Simulation summary

| compound | system | functional | remark | result |
|---|---|---|---|---|
| bare W(110) | reaction [CH3O3S]* + HfCp(NMe2)3 → NMe2* + [CH3O3S]Hf(C5H5)(NMe2)2* (HfCp(NMe2)3 = (cyclopentadienyl)tris(dimethylamido)hafnium) at a full inhibitor layer of methanesulfonic acid (bound by MeSO3H → CH3SO3* + ½ H2; 6.1 per nm²), less one molecule per cell,, 1.48 nm² cell | r2SCAN+rVV10 | not checked against measurements; a lower path may exist; from a constrained structure, not a true saddle | ΔETS (vs. separated reactants) 4.87 eV; activation energy from the adsorbed state 5.73 eV |
| a-SiO₂ with an OH site density of 4.1 sites/nm² | reaction O-H* + AlMe3 → O-AlMe2* + CH4 (AlMe3 = trimethylaluminium) at a full inhibitor layer of acetic acid (bound by AcOH + OH* → C2H3O2* + H2O; 3.4 per nm²), in-plane cell area 1.45 nm² | ωB97M-V//r2SCAN+rVV10 | not checked against measurements; one patch of a glass that a learned potential made; the slab has a lower form | ΔETS (vs. separated reactants) -0.05 eV; activation energy from the adsorbed state 1.18 eV; increase in TS energy caused by the inhibitor, relative to the uninhibited surface, each at its best site 0.67 eV; energy change of reaction from isolated reactants to adsorbed products -2.67 eV; overall reaction energy, separated reactants to separated products -2.48 eV |
| a-HfO₂ with an OH site density of 6.7 sites/nm² | reaction O-[C3H9Si]* + Hf(MeCp)2Me(OMe) → O-Hf(MeCp)2(OMe)* + [C3H9Si]Me (Hf(MeCp)2Me(OMe) = methoxo(methyl)bis(methylcyclopentadienyl)hafnium) at a full inhibitor layer of (dimethylamino)trimethylsilane (bound by SiMe3(NMe2) + H* → SiC3H9* + C2H7N; 2.5 per nm²), in-plane cell area 1.19 nm² | optB88-vdW//r2SCAN+rVV10 | not checked against measurements; a higher saddle may lie on the way; a spectator ligand has slipped on or left its metal; an unconfirmed saddle; one patch of a glass that a learned potential made | ΔETS (vs. separated reactants) 2.45 eV; activation energy from the adsorbed state 3.53 eV |
| clean Pt(111) surface | reaction Ru(tmm)(CO)3 → Ru(tmm)(CO)2* + CO* (Ru(tmm)(CO)3 = tricarbonyl(trimethylenemethane)ruthenium) at a full inhibitor layer of butanethiol (bound by BuSH → C4H9S* + ½ H2; 5.4 per nm²), in-plane cell area 1.67 nm² | r2SCAN+rVV10 | not checked against measurements; from a constrained structure, not a true saddle | ΔETS (vs. separated reactants) 3.33 eV; activation energy from the adsorbed state 3.76 eV; increase in TS energy caused by the inhibitor, relative to the uninhibited surface, each at its best site 7.03 eV |
| bare Ru(0001) | reaction Hf(NMe2)4 → Hf(NMe2)3* + NMe2* (Hf(NMe2)4 = tetrakis(dimethylamido)hafnium) at a full inhibitor layer of acetylacetone (enol) (bound by Hacac → C5H7O2* + ½ H2; 2.5 per nm²), 1.57 nm² cell | rev-vdW-DF2//r2SCAN+rVV10 | not checked against measurements; from a constrained structure, not a true saddle; the inhibitors move aside, over an unknown barrier | ΔETS (vs. separated reactants) 0.86 eV; activation energy from the adsorbed state 1.69 eV; increase in TS energy caused by the inhibitor, relative to the uninhibited surface, each at its best site 3.42 eV |
| a-Al₂O₃ with an OH site density of 7.2 sites/nm² | reaction AlMe3 → AlMe2* + Me* (AlMe3 = trimethylaluminium) at a full inhibitor layer of (dimethylamino)trimethylsilane (bound by SiMe3(NMe2) + H* → SiC3H9* + C2H7N; 2.7 per nm²), less one molecule per cell,, in-plane cell area 1.11 nm² | r2SCAN+rVV10 | not checked against measurements; from a constrained structure, not a true saddle; one patch of a glass that a learned potential made; the slab has a lower form | ΔETS (vs. separated reactants) 0.19 eV; activation energy from the adsorbed state 1.99 eV; increase in TS energy caused by the inhibitor, relative to the uninhibited surface, each at its best site 1.49 eV |
| bare TiN(100) | reaction Ru(EtCp)2 → C14H17Ru* + H* (by C-H scission, on the surface's metal atoms; Ru(EtCp)2 = bis(ethylcyclopentadienyl)ruthenium) at a full inhibitor layer of butylphosphonic acid (bound by BuPO3H2 → PC4H10O3* + ½ H2; 5.6 per nm²), 1.78 nm² cell | rev-vdW-DF2//r2SCAN+rVV10 | not checked against measurements; a surface atom is drawn up, over an unknown barrier; from a constrained structure, not a true saddle; its electronic state is in doubt | ΔETS (vs. separated reactants) 9.75 eV; activation energy from the adsorbed state 10.15 eV; increase in TS energy caused by the inhibitor, relative to the uninhibited surface, each at its best site 9.27 eV |
| amorphous Si₃N₄ with surface densities of 4.3 NH₂ and 4.3 NH per nm² | reaction [CHO2]* + Ru(tmm)(CO)3 → [CHO2]Ru(tmm)(CO)2* + CO (Ru(tmm)(CO)3 = tricarbonyl(trimethylenemethane)ruthenium) at a full inhibitor layer of HCOOH (bound by HCOOH + NH2* → CHO2* + NH3; 4.3 per nm²), in-plane cell area 1.16 nm² | rev-vdW-DF2//r2SCAN+rVV10 | not checked against measurements; an unconfirmed saddle; its edge-sharing tetrahedra may be unusually reactive; one patch of a glass that a learned potential made; the slab has a lower form | ΔETS (vs. separated reactants) 1.30 eV; activation energy from the adsorbed state 1.84 eV |
| clean Cu(111) surface | reaction [C6H6N]* + HfCp(NMe2)3 → NMe2* + [C6H6N]Hf(C5H5)(NMe2)2 (HfCp(NMe2)3 = (cyclopentadienyl)tris(dimethylamido)hafnium) at a full inhibitor layer of aniline (bound by aniline → C6H6N* + ½ H2; 5.4 per nm²), less one molecule per cell,, in-plane cell area 1.48 nm² | optB88-vdW//r2SCAN+rVV10 | not checked against measurements; a higher saddle may lie on the way; a surface atom is drawn up, over an unknown barrier; an inhibitor lifts off the surface, over an unknown barrier; from a constrained structure, not a true saddle; the true top may be higher | ΔETS (vs. separated reactants) 1.81 eV; activation energy from the adsorbed state 2.64 eV |
| bare WC(0001), ending in W | reaction MoCl5 → MoCl4* + Cl* at a full inhibitor layer of aniline (bound by aniline → C6H6N* + ½ H2; 3.4 per nm²), less one molecule per cell,, 0.88 nm² cell | r2SCAN+rVV10 | not checked against measurements; from a constrained structure, not a true saddle; the true top may be higher | ΔETS (vs. separated reactants) -3.58 eV; activation energy from the adsorbed state 0.53 eV |